formula, symmetry, case, functional, isotropic ¹⁴N hfcc [MHz], ¹⁴N anisotropic hyperfine constant b (A∥ = a + 2b) [MHz], e²Qq/h (¹⁴N) [MHz], site spin magnetisation (Voronoi-cell integration) [electrons]
wurtzite AlN, P63mc, "Hf on Al's site next to a vacancy of N, charge +1, spin 1/2, about Cs symmetry, nucleus: N with 4 Al at 1.86 to 1.91 Å, 4.23 Å from the atom with the most spin, mean of 2 alike", DD-PBE0 on HSE06 geometries, 2.18, 0.47, 0.28, 0.008